DFT results

TaZr<sub>4</sub>N<sub>4</sub> [I4/m] by PET-OMat-S (machine-learned potential) → atomic volume 13.1 Å3/atom
In<sub>2</sub>Cu<sub>3</sub> [P-3m1] by r²SCAN → atomic volume 16.7 Å3/atom
ScSiGe [Cmcm] by PET-MAD-S 1.6 (machine-learned potential) → lowest optical phonon frequency at Γ (imaginary shown as negative) -41.83 cm-1
Cu<sub>4</sub>Co<sub>4</sub>TaTi<sub>3</sub> [Pmm2] by GGA-PBEsol → atomic volume 12.4 Å3/atom